{"compound": "SnIn5Y2", "space_group": "Pbam", "system": "neutral indium antisite on the tin site (In_Sn), 32-atom cell", "method": "GGA-PBEsol", "N(E) within ~0.4 eV of E_F [states/eV per atom]": 0.410}
{"compound": "Pt14MoNb", "space_group": "P4/mmm", "system": "neutral nitrogen at an interstitial site (N_i), 32-atom cell", "method": "GGA-PBEsol", "N(E) within ~0.4 eV of E_F [states/eV per atom]": 0.834}
{"compound": "Pd3Ge", "space_group": "I4/mcm", "system": "neutral palladium monovacancy (V_Pd) (12-fold site), 32-atom cell", "method": "TPSS", "N(E) within ~0.4 eV of E_F [states/eV per atom]": 0.357}
{"compound": "MgScZn3", "space_group": "P21/m", "method": "DFT-LDA", "N(E) within ~0.4 eV of E_F [states/eV per atom]": 0.520}
{"compound": "Sn2AgBa2", "space_group": "C2/m", "method": "OFR2", "N(E) within ~0.4 eV of E_F [states/eV per atom]": 0.564}
{"compound": "Hf3Nb4C2N5", "space_group": "P1", "system": "P substituting for N (site 3 of 5), 1 in 10", "method": "HSE", "remark": "doubtful: the cells may differ in a second way, such as a distortion that only some of them made, so their differences needn't come from the stated change", "N(E) within ~0.4 eV of E_F [states/eV per atom]": 0.202}
{"compound": "Ni4CaSb2", "space_group": "P4_2/mnm", "system": "neutral hydrogen at an interstitial site (H_i), 28-atom cell", "method": "SOGGA11", "N(E) within ~0.4 eV of E_F [states/eV per atom]": 0.843}
{"compound": "Ga13Mg3", "space_group": "Amm2", "method": "GGA-PBEsol", "N(E) within ~0.4 eV of E_F [states/eV per atom]": 0.365}